Compound, Space group, System, Theory, Remark, Result
α-quartz SiO2, -, "Mg on the Si site complexed with an interstitial Na atom (Mg_Si–Na_i), charge 0, spin 1/2, about C1 symmetry, nucleus: Na with 6 O at 2.19 to 2.46 Å, part of the defect, 2.46 Å from the atom with the most spin", r2SCAN on HSE06 geometries, the isotropic part lacks core polarization, ²³Na isotropic hyperfine coupling constant -2.57 MHz; anisotropic ²³Na hyperfine constant b (A∥ = a + 2b) 0.57 MHz
HfZrO4, Cmmm, interstitial Co, r2SCAN with HSE06 band edges, a lower state may be missing; such peaks were too low in GaN, "Eem (radiative h⁺ capture, initial charge +1) 1.85 eV"
amorphous-phase InGaZnO4, -, "Zn atom (bonded to 4 O; 3.48 Å from the defect) at interstitial H (charge +1; as a hydroxyl; nearest metals Ga at 2.5 Å, Ga at 2.5 Å, In at 2.8 Å, In at 2.8 Å and Ga at 3.2 Å)", r2SCAN, "not checked against measurements; a learned potential made the glass; includes a lasting rearrangement of the glass; without the cell's charged background, about 0.2 eV higher per unit of positive charge; with the core hole its sign may differ", "initial-state Zn 1s core-level binding energy shift relative to the Zn average in the defect-free film -0.30 eV; initial-state contribution to the Zn 1s binding energy shift, referenced to the same atom with no defect present -0.20 eV"
bare β-Si3N4(0001), -, "N atom (in C6H18N3Si; bonded to 2 C and Si, and to Si of the surface; N-C 1.49 to 1.50 Å, N-Si 2.02 Å, N-surface Si 1.81 Å) of reacted SiH(NMe2)3 (split into C6H18N3Si (on N and Si) and H (on N)), coverage 0.67 per nm²", r2SCAN ΔSCF on r2SCAN+rVV10 geometries, "not checked against measurements; the surface is metastable, as it has a lower form; other products may be lower", "EB(N 1s) − EB(N 1s, N bonded to 2 C and Si in gas-phase SiH(NMe2)3) 1.84 eV; N 1s BE shift (initial-state only, vs. N bound to 2 C and Si in (Me2N)3SiH gas) 3.26 eV; relaxation contribution to the N 1s BE shift relative to N bonded to 2 C and Si in the free SiH(NMe2)3 molecule -1.42 eV"
reaction Ni(acac)* → Ni(CH3C(O)CHC(CH2)O)* + H* on Al-terminated Ni2Al3(10-11), -, acac: acetylacetonate, harmonic transition-state theory on RPBE//rev-vdW-DF2, "the barrier may be too low, as DFT didn't follow the whole path", "log₁₀ of the forward rate constant kf (s⁻¹) at 200 °C 9.7; log₁₀ of the forward rate constant kf (s⁻¹) at 300 °C 10.2; log₁₀ of the forward rate constant kf (s⁻¹) at 400 °C 10.5; log10(k_rev/s⁻¹) at 300 °C, per site at unit coverages 12.3"
w-AlN, -, "Zr on the Al site complexed with Zr on the Al site (ZrAl–ZrAl), charge -1, spin 1/2, about Cs symmetry, nucleus: Al with 4 N at 1.88 to 1.90 Å, 5.4 Å from the atom with the most spin, mean of 2 alike", DD-PBE0 on HSE06 geometries, the isotropic part lacks core polarization, ²⁷Al Fermi contact coupling A_iso 6.34 MHz; ²⁷Al anisotropic hyperfine constant b (A∥ = a + 2b) 0.43 MHz
TiC (titanium carbide), "Fm-3m, #225", "dissolved Sn, element-rich limits at μi = μi(pure element) or where a vacancy formation energy reaches zero, other compounds neglected", r2SCAN, not checked against measurements, "equilibrium Ea for interstitial diffusion from the ground-state site, Ti-rich 8.93 eV; equilibrium Ea for interstitial diffusion from the ground-state site, C-rich 9.73 eV"
"GaN(0001), with three F for every four top Ga atoms, after adsorbing 5.7 HF per nm²", -, 1.05 nm² cell, r2SCAN+rVV10, "a rebuilt layer, which a real surface needn't reach; the polar slab has an unscreened field", mean net atomic charge (Bader) of added H with 1 N neighbors 0.48 e; mean H-N bond length for added H bonded to 1 N 1.022 Å
a-InZnO (In:Zn = 2:1), -, "Zn atom (bonded to 4 O; 2.68 Å from the defect) at an O vacancy (charge 0; the missing O was bonded to 3 In and 1 Zn; nearest metals In at 1.6 Å, In at 2.1 Å, In at 2.4 Å, Zn at 2.7 Å and In at 3.7 Å)", LAK on r2SCAN geometries, such values missed their lab check; a learned potential made the glass; it may ionize in a larger cell, ⁶⁷Zn quadrupole coupling C_Q (eQV_zz/h) 36.1 MHz
amorphous In-Ga-Zn oxide (In:Ga:Zn = 2:1:2), -, "In atom (with a share of the trapped electrons; neighbours O at 2.14, 2.20 and 2.27 Å; nearest metal In at 2.84 Å; 3.62 Å from the defect) at interstitial H (charge -1; as a hydroxyl; nearest metals Zn at 2.5 Å, In at 2.7 Å, In at 2.8 Å, In at 3.0 Å and Zn at 3.1 Å)", r2SCAN, "such values missed their lab check, which had only other elements; a learned potential made the glass; metals trap two of the electrons, and in HSE06 such forms are almost never as stable as charge +1; includes a lasting rearrangement of the glass", ¹¹⁵In quadrupole coupling C_Q (eQV_zz/h) -306 MHz; EFG asymmetry parameter η 0.67
amorphous-phase In2O3, -, "O atom (bonded to 3 In; 3.84 Å from the defect) at an O vacancy (charge 0; the missing O was bonded to 4 In; nearest metals In at 1.7 Å, In at 2.0 Å, In at 2.3 Å, In at 2.7 Å and In at 3.4 Å)", r2SCAN, such values missed their lab check; a learned potential made the glass, NQCC C_Q for ¹⁷O 5.30 MHz; EFG asymmetry parameter η 0.29
amorphous form of GaF3, -, "reaction Ga* + 3 F* + PMe3(g) → Ga vacancy + GaF3(PMe3)(g) at a top Ga atom (originally bonded to 5 F), 1.39 nm² surface cell", rev-vdW-DF2//r2SCAN+rVV10, not checked against measurements; one site of one small amorphous model, total reaction energy per atom removed 0.81 eV
polar orthorhombic (Pca21) HfO2 with Be on 3.12% of the cation sites and compensating vacancies on 1.56% of the O sites, -, "(111) film biaxially strained by +2%, one Hf31BeO63 SQS, P reversal in 32 f.u., lowest path found, path unconstrained", HSE06 on r2SCAN+rVV10 geometries, not checked against measurements, ferroelectric switching barrier 38.9 meV per formula unit
orthorhombic Sb2Se3, -, "Zr on the Sb site (ZrSb), substitutional on Wyckoff letter c (multiplicity 4), selenium coordination number 5, mean neighbour distance 2.84 Å", HSE06, -, "closest zirconium–selenium distance, charge state +1 2.72 Å; zirconium displacement from the lattice site in the +1 charge state 0.46 Å; closest zirconium–selenium distance, charge state -1 2.73 Å; zirconium displacement from the lattice site in the -1 charge state 0.45 Å"
baddeleyite (ZrO2), -, "Ca on the Zr site (CaZr), charge -1, spin 1/2, about C1 symmetry, nucleus: Zr with 7 O at 2.04 to 2.24 Å, 2.12 Å from the atom with the most spin", PBEsol on HSE06 geometries, this charge is never the stable one; the isotropic part is numerically unsure by about 3 MHz; the isotropic part lacks core polarization, isotropic component of the ⁹¹Zr hyperfine tensor 8.56 MHz
zinc-blende SiGe, -, "Au on the Si site (AuSi), an ordered alloy, charge +1, spin 1, about C1 symmetry, nucleus: Si with 4 Ge at 2.38 to 2.42 Å, 3.98 Å from the atom with the most spin", DD-PBE0 on HSE06 geometries, the ground state is unsure; the isotropic part lacks core polarization, ²⁹Si isotropic hyperfine coupling constant -4.95 MHz; b(²⁹Si) (A∥ = a + 2b) -1.82 MHz